Computed values

second transition state in the aqueous cleavage of the B-O bond of B(OH)2-OSi(OH)3 (a cluster model of borosilicate glass) by OH⁻, 6 further explicit waters, etchant at 1 mol/L, associative path; at this point: 2 H transfers by B3LYP-D4/C-PCM => B–O_LG distance (LG: leaving group) 1.458 angstrom, absolute value of the imaginary frequency 501 1/cm